gaseous Nb(NMe2)5, name: pentakis(dimethylamido)niobium by binary-encounter-Bethe (BEB) theory on Hartree-Fock orbitals with an ωB97M-V threshold (remark: not checked against measurements; Hartree-Fock's electronic state may differ from DFT's) => total electron impact ionisation cross-section at 50 eV 41.4 Å², total electron impact ionisation cross-section at 70 eV 44.1 Å², total electron impact ionisation cross-section at 100 eV 43.2 Å², total electron impact ionisation cross-section at 200 eV 34.4 Å², total electron impact ionisation cross-section at 500 eV 20.3 Å², total electron impact ionisation cross-section at 1000 eV 12.3 Å²
gaseous Zn(NHtBu)2, name: bis(tert-butylamido)zinc by binary-encounter-Bethe (BEB) theory on Hartree-Fock orbitals with an ωB97M-V threshold (remark: not checked against measurements) => total electron impact ionisation cross-section at 50 eV 26.2 Å², total electron impact ionisation cross-section at 70 eV 28.1 Å², total electron impact ionisation cross-section at 100 eV 27.7 Å², total electron impact ionisation cross-section at 200 eV 22.5 Å², total electron impact ionisation cross-section at 500 eV 13.6 Å², total electron impact ionisation cross-section at 1000 eV 8.37 Å²
gaseous BMe(NEt2), name: (diethylamido)(methyl)boron by binary-encounter-Bethe (BEB) theory on Hartree-Fock orbitals with an ωB97M-V threshold (remark: not checked against measurements) => total electron impact ionisation cross-section at 50 eV 16.6 Å², total electron impact ionisation cross-section at 70 eV 17.6 Å², total electron impact ionisation cross-section at 100 eV 17.2 Å², total electron impact ionisation cross-section at 200 eV 13.6 Å², total electron impact ionisation cross-section at 500 eV 7.93 Å², total electron impact ionisation cross-section at 1000 eV 4.80 Å²
gaseous Ga(C5Me5)Me2, name: dimethyl(pentamethylcyclopentadienyl)gallium by binary-encounter-Bethe (BEB) theory on Hartree-Fock orbitals with an ωB97M-V threshold (remark: not checked against measurements) => total electron impact ionisation cross-section at 50 eV 31.5 Å², total electron impact ionisation cross-section at 70 eV 33.3 Å², total electron impact ionisation cross-section at 100 eV 32.3 Å², total electron impact ionisation cross-section at 200 eV 25.6 Å², total electron impact ionisation cross-section at 500 eV 15.1 Å², total electron impact ionisation cross-section at 1000 eV 9.23 Å²
gaseous V(NMe2), name: (dimethylamido)vanadium by binary-encounter-Bethe (BEB) theory on Hartree-Fock orbitals with an ωB97M-V threshold (remark: not checked against measurements; Hartree-Fock's electronic state may differ from DFT's) => total electron impact ionisation cross-section at 50 eV 11.8 Å², total electron impact ionisation cross-section at 70 eV 12.2 Å², total electron impact ionisation cross-section at 100 eV 11.8 Å², total electron impact ionisation cross-section at 200 eV 9.40 Å², total electron impact ionisation cross-section at 500 eV 5.59 Å², total electron impact ionisation cross-section at 1000 eV 3.41 Å²
gaseous CoCp(CO)(PH3), name: carbonyl(cyclopentadienyl)(phosphine)cobalt by binary-encounter-Bethe (BEB) theory on Hartree-Fock orbitals with an ωB97M-V threshold (remark: not checked against measurements; its ionization threshold is unsure; Hartree-Fock's electronic state may differ from DFT's) => total electron impact ionisation cross-section at 50 eV 18.6 Å², total electron impact ionisation cross-section at 70 eV 20.2 Å², total electron impact ionisation cross-section at 100 eV 20.2 Å², total electron impact ionisation cross-section at 200 eV 16.8 Å², total electron impact ionisation cross-section at 500 eV 10.4 Å², total electron impact ionisation cross-section at 1000 eV 6.43 Å²
gaseous HfCpMe, name: (cyclopentadienyl)(methyl)hafnium by binary-encounter-Bethe (BEB) theory on Hartree-Fock orbitals with an ωB97M-V threshold (remark: not checked against measurements; Hartree-Fock's electronic state may differ from DFT's; spin-contaminated) => total electron impact ionisation cross-section at 50 eV 19.2 Å², total electron impact ionisation cross-section at 70 eV 19.7 Å², total electron impact ionisation cross-section at 100 eV 18.8 Å², total electron impact ionisation cross-section at 200 eV 14.5 Å², total electron impact ionisation cross-section at 500 eV 8.38 Å², total electron impact ionisation cross-section at 1000 eV 5.05 Å²
gaseous Sc(MeCp)3, name: tris(methylcyclopentadienyl)scandium by binary-encounter-Bethe (BEB) theory on Hartree-Fock orbitals with an ωB97M-V threshold (remark: not checked against measurements; Hartree-Fock's electronic state may differ from DFT's) => total electron impact ionisation cross-section at 50 eV 41.6 Å², total electron impact ionisation cross-section at 70 eV 43.9 Å², total electron impact ionisation cross-section at 100 eV 42.6 Å², total electron impact ionisation cross-section at 200 eV 33.6 Å², total electron impact ionisation cross-section at 500 eV 19.6 Å², total electron impact ionisation cross-section at 1000 eV 11.9 Å²
gaseous Rh(C5Me5)(cod), name: (1,5-cyclooctadiene)(pentamethylcyclopentadienyl)rhodium by binary-encounter-Bethe (BEB) theory on Hartree-Fock orbitals with an ωB97M-V threshold (remark: not checked against measurements; Hartree-Fock's electronic state may differ from DFT's) => total electron impact ionisation cross-section at 50 eV 45.8 Å², total electron impact ionisation cross-section at 70 eV 48.6 Å², total electron impact ionisation cross-section at 100 eV 47.5 Å², total electron impact ionisation cross-section at 200 eV 37.8 Å², total electron impact ionisation cross-section at 500 eV 22.2 Å², total electron impact ionisation cross-section at 1000 eV 13.5 Å²
gaseous Ir(hfac)(cod), name: (1,5-cyclooctadiene)(hexafluoroacetylacetonato)iridium by binary-encounter-Bethe (BEB) theory on Hartree-Fock orbitals with an ωB97M-V threshold (remark: not checked against measurements; Hartree-Fock's electronic state may differ from DFT's) => total electron impact ionisation cross-section at 50 eV 34.4 Å², total electron impact ionisation cross-section at 70 eV 38.2 Å², total electron impact ionisation cross-section at 100 eV 38.8 Å², total electron impact ionisation cross-section at 200 eV 32.9 Å², total electron impact ionisation cross-section at 500 eV 20.4 Å², total electron impact ionisation cross-section at 1000 eV 12.7 Å²
gaseous LaHEt2, name: diethylhydridolanthanum by binary-encounter-Bethe (BEB) theory on Hartree-Fock orbitals with an ωB97M-V threshold (remark: not checked against measurements; Hartree-Fock's electronic state may differ from DFT's) => total electron impact ionisation cross-section at 50 eV 17.9 Å², total electron impact ionisation cross-section at 70 eV 18.4 Å², total electron impact ionisation cross-section at 100 eV 17.5 Å², total electron impact ionisation cross-section at 200 eV 13.4 Å², total electron impact ionisation cross-section at 500 eV 7.69 Å², total electron impact ionisation cross-section at 1000 eV 4.61 Å²
gaseous Rh(iPr-amd)(CO), name: carbonyl(N,N'-diisopropylacetamidinato)rhodium by binary-encounter-Bethe (BEB) theory on Hartree-Fock orbitals with an ωB97M-V threshold (remark: not checked against measurements; Hartree-Fock's electronic state may differ from DFT's) => total electron impact ionisation cross-section at 50 eV 30.0 Å², total electron impact ionisation cross-section at 70 eV 32.3 Å², total electron impact ionisation cross-section at 100 eV 32.0 Å², total electron impact ionisation cross-section at 200 eV 26.0 Å², total electron impact ionisation cross-section at 500 eV 15.5 Å², total electron impact ionisation cross-section at 1000 eV 9.49 Å²
gaseous RhH(chd), name: (1,3-cyclohexadiene)hydridorhodium by binary-encounter-Bethe (BEB) theory on Hartree-Fock orbitals with an ωB97M-V threshold (remark: not checked against measurements; Hartree-Fock's electronic state may differ from DFT's) => total electron impact ionisation cross-section at 50 eV 19.3 Å², total electron impact ionisation cross-section at 70 eV 20.4 Å², total electron impact ionisation cross-section at 100 eV 19.9 Å², total electron impact ionisation cross-section at 200 eV 15.9 Å², total electron impact ionisation cross-section at 500 eV 9.43 Å², total electron impact ionisation cross-section at 1000 eV 5.74 Å²
gaseous SiMe2(NHtBu), name: (tert-butylamido)dimethylsilicon by binary-encounter-Bethe (BEB) theory on Hartree-Fock orbitals with an ωB97M-V threshold (remark: not checked against measurements) => total electron impact ionisation cross-section at 50 eV 20.8 Å², total electron impact ionisation cross-section at 70 eV 22.0 Å², total electron impact ionisation cross-section at 100 eV 21.3 Å², total electron impact ionisation cross-section at 200 eV 16.7 Å², total electron impact ionisation cross-section at 500 eV 9.70 Å², total electron impact ionisation cross-section at 1000 eV 5.85 Å²
gaseous SbMe2, name: dimethylantimony by binary-encounter-Bethe (BEB) theory on Hartree-Fock orbitals with an ωB97M-V threshold (remark: not checked against measurements) => total electron impact ionisation cross-section at 50 eV 10.9 Å², total electron impact ionisation cross-section at 70 eV 11.0 Å², total electron impact ionisation cross-section at 100 eV 10.3 Å², total electron impact ionisation cross-section at 200 eV 7.68 Å², total electron impact ionisation cross-section at 500 eV 4.31 Å², total electron impact ionisation cross-section at 1000 eV 2.56 Å²
gaseous Ru(CO)(CNMe), name: carbonyl(methyl isocyanide)ruthenium by binary-encounter-Bethe (BEB) theory on Hartree-Fock orbitals with an ωB97M-V threshold (remark: not checked against measurements; Hartree-Fock's electronic state may differ from DFT's; a ground state's spin is unsure) => total electron impact ionisation cross-section at 50 eV 15.1 Å², total electron impact ionisation cross-section at 70 eV 16.0 Å², total electron impact ionisation cross-section at 100 eV 15.8 Å², total electron impact ionisation cross-section at 200 eV 12.8 Å², total electron impact ionisation cross-section at 500 eV 7.72 Å², total electron impact ionisation cross-section at 1000 eV 4.72 Å²
gaseous WF2(NH2), name: amidodifluorotungsten by binary-encounter-Bethe (BEB) theory on Hartree-Fock orbitals with an ωB97M-V threshold (remark: not checked against measurements; Hartree-Fock's electronic state may differ from DFT's; a ground state's spin is unsure) => total electron impact ionisation cross-section at 50 eV 7.97 Å², total electron impact ionisation cross-section at 70 eV 8.78 Å², total electron impact ionisation cross-section at 100 eV 8.94 Å², total electron impact ionisation cross-section at 200 eV 7.65 Å², total electron impact ionisation cross-section at 500 eV 4.80 Å², total electron impact ionisation cross-section at 1000 eV 3.00 Å²
gaseous MnI, name: manganese monoiodide by binary-encounter-Bethe (BEB) theory on Hartree-Fock orbitals with an ωB97M-V threshold (remark: not checked against measurements; Hartree-Fock's electronic state may differ from DFT's) => total electron impact ionisation cross-section at 50 eV 9.66 Å², total electron impact ionisation cross-section at 70 eV 9.37 Å², total electron impact ionisation cross-section at 100 eV 8.56 Å², total electron impact ionisation cross-section at 200 eV 6.38 Å², total electron impact ionisation cross-section at 500 eV 3.67 Å², total electron impact ionisation cross-section at 1000 eV 2.23 Å²
gaseous YF2, name: yttrium difluoride by binary-encounter-Bethe (BEB) theory on Hartree-Fock orbitals with an ωB97M-V threshold (remark: not checked against measurements; Hartree-Fock's electronic state may differ from DFT's) => total electron impact ionisation cross-section at 50 eV 5.64 Å², total electron impact ionisation cross-section at 70 eV 6.07 Å², total electron impact ionisation cross-section at 100 eV 6.11 Å², total electron impact ionisation cross-section at 200 eV 5.22 Å², total electron impact ionisation cross-section at 500 eV 3.30 Å², total electron impact ionisation cross-section at 1000 eV 2.07 Å²
gaseous Hf(OtBu)2, name: bis(tert-butoxo)hafnium by binary-encounter-Bethe (BEB) theory on Hartree-Fock orbitals with an ωB97M-V threshold (remark: not checked against measurements; Hartree-Fock's electronic state may differ from DFT's) => total electron impact ionisation cross-section at 50 eV 26.7 Å², total electron impact ionisation cross-section at 70 eV 28.4 Å², total electron impact ionisation cross-section at 100 eV 27.7 Å², total electron impact ionisation cross-section at 200 eV 22.1 Å², total electron impact ionisation cross-section at 500 eV 13.1 Å², total electron impact ionisation cross-section at 1000 eV 7.95 Å²
gaseous Ta(O)Me2, name: dimethyloxotantalum by binary-encounter-Bethe (BEB) theory on Hartree-Fock orbitals with an ωB97M-V threshold (remark: not checked against measurements; Hartree-Fock's electronic state may differ from DFT's) => total electron impact ionisation cross-section at 50 eV 11.1 Å², total electron impact ionisation cross-section at 70 eV 11.8 Å², total electron impact ionisation cross-section at 100 eV 11.6 Å², total electron impact ionisation cross-section at 200 eV 9.29 Å², total electron impact ionisation cross-section at 500 eV 5.51 Å², total electron impact ionisation cross-section at 1000 eV 3.35 Å²
gaseous Ni(NH3), name: amminenickel by binary-encounter-Bethe (BEB) theory on Hartree-Fock orbitals with an ωB97M-V threshold (remark: not checked against measurements; its ionization threshold is unsure; Hartree-Fock's electronic state may differ from DFT's; a ground state's spin is unsure; spin-contaminated) => total electron impact ionisation cross-section at 50 eV 7.20 Å², total electron impact ionisation cross-section at 70 eV 7.40 Å², total electron impact ionisation cross-section at 100 eV 7.23 Å², total electron impact ionisation cross-section at 200 eV 6.13 Å², total electron impact ionisation cross-section at 500 eV 4.02 Å², total electron impact ionisation cross-section at 1000 eV 2.59 Å²
gaseous Ru(dmbd)(CO)2, name: dicarbonyl(2,3-dimethylbutadiene)ruthenium by binary-encounter-Bethe (BEB) theory on Hartree-Fock orbitals with an ωB97M-V threshold (remark: not checked against measurements; Hartree-Fock's electronic state may differ from DFT's) => total electron impact ionisation cross-section at 50 eV 22.7 Å², total electron impact ionisation cross-section at 70 eV 24.5 Å², total electron impact ionisation cross-section at 100 eV 24.3 Å², total electron impact ionisation cross-section at 200 eV 19.9 Å², total electron impact ionisation cross-section at 500 eV 11.9 Å², total electron impact ionisation cross-section at 1000 eV 7.31 Å²
gaseous InMe(SiH3), name: methyl(silyl)indium by binary-encounter-Bethe (BEB) theory on Hartree-Fock orbitals with an ωB97M-V threshold (remark: not checked against measurements) => total electron impact ionisation cross-section at 50 eV 11.9 Å², total electron impact ionisation cross-section at 70 eV 12.1 Å², total electron impact ionisation cross-section at 100 eV 11.4 Å², total electron impact ionisation cross-section at 200 eV 8.82 Å², total electron impact ionisation cross-section at 500 eV 5.16 Å², total electron impact ionisation cross-section at 1000 eV 3.14 Å²